First-principles data

r2SCAN+rVV10 predicts that Cu<sub>2</sub>ScTe<sub>3</sub> (space group C2/m) has a volume of 24.6 Å³/atom. strained cells' levels (r2SCAN, without spin-orbit coupling) gives AlSe (aluminium monoselenide) (space group P6<sub>3</sub>/mmc) an electrons' deformation potential of 2.7 eV.